Task: estimate the HSE result for the (11-20) surface plane of PtRu6 (space group No. 166) (6.7 Å thick film).
Answer: theoretical bandgap energy 0.0 eV

Task: estimate the HSE12 result for AgFPbTe (space group No. 129).
Answer: theoretical bandgap energy 1.7 eV

Q: What does WC give for the (110) surface of Ta2AuAl (space group P4mm) (10.1 Å film)?
A: The theoretical bandgap energy is 0.0 eV.

Task: estimate the r²SCAN result for the (11-20) surface plane of AsAu2Ba2Sn (space group No. 187) (4.6 Å thick film).
Answer: theoretical bandgap energy 0.0 eV

Task: estimate the HSE result for the (001) surface plane of LaTe3Zr (space group No. 12) (9.4 Å thick film).
Answer: theoretical bandgap energy 0.0 eV

Task: estimate the GGA-PBEsol result for Fe2Ni4Pt3 (space group No. 12).
Answer: theoretical bandgap energy 0.0 eV

Task: estimate the HISS result for the (010) surface plane of CuSr2 (space group No. 62) (4.3 Å thick film).
Answer: theoretical bandgap energy 0.0 eV

Q: What does HSE give for NiAsS (space group Pca21)?
A: The theoretical bandgap energy is 0.0 eV.

Task: estimate the r²SCAN result for O5TiV2 (space group No. 63).
Answer: theoretical bandgap energy 0.2 eV

Q: What does HSE give for the (100) surface plane of BNaO4Ti (space group No. 82) (12.3 Å thick film)?
A: The theoretical bandgap energy is 2.4 eV.

Task: estimate the HSE result for a (010)-cut slab of Pt2Si3Ta (~9 Å thick, indexed on the ordered crystal's axes, outermost Ta replaced by V).
Answer: theoretical bandgap energy 0.0 eV

Q: What does HSE give for AlAsInSb (space group No. 160)?
A: The theoretical bandgap energy is 0.3 eV.